## intermetallic Fe4NiGa2 [R-3m], -1.5% biaxial strain in the (0001) plane
PET-OMat-S (machine-learned potential) results
strain-induced change in total energy: 5.921 meV atom⁻¹
⟨σ∥⟩ (tension positive): -5.392 GPa